When a Si atom (bonded to 4 C at 1.86 to 1.95 Å; 2.5 Å from the defect's centre; 0.7 Å into the 4H-SiC from the interface at the Si face (0001) of 4H-SiC) at interstitial H (charge 0; spin moment 1 μB; 1.1 Å into the amorphous SiO2 from the interface at the Si face (0001) of 4H-SiC) in a stack of SiO<sub>2</sub> (nitrided) on SiC (4H polytype, polar planes) is calculated with r2SCAN ΔSCF on HSE06 geometries (remark: atoms' shifts narrowly missed their lab check; one small model of the interface; the mean of any spin-split line; the frozen core made Si's shifts 12% too large in test molecules), the Si 2p BE shift (reference: mean peak position inside defect-free 4H-SiC) is -0.05 eV.
We ran PBEsol ΔSCF on HSE06 geometries on a Si atom (bonded to 3 Si at 2.34 to 2.40 Å; 3.5 Å from the defect's centre; 7.6 Å into the Si from the interface) at a Si vacancy (charge -2; 7.7 Å into the Si from the interface) in a stack of SiO2 on Si(001) under 1.5% biaxial compression (remark: atoms' shifts narrowly missed their lab check; one small model of the interface; the frozen core made Si's shifts 12% too large in test molecules) and found that its Si 2p binding energy minus its mean over interior atoms of the silicon without the defect is -0.89 eV, its ΔE<sub>init</sub>(Si 2p) relative to the mean binding energy inside the defect-free Si is -0.72 eV and its screening contribution to the Si 2p binding-energy shift with respect to the average inside the silicon without the defect is -0.17 eV.